First-principles data

HfO2 [Pca21], La on Hf's site next to Si on Hf's site; DFT-HSE06 (remark: the host may rearrange around La_Hf–Si_Hf(+1)); binding energy (positive if they attract) (La_Hf(0) + Si_Hf(+1) → La_Hf–Si_Hf(+1)) 0.68 eV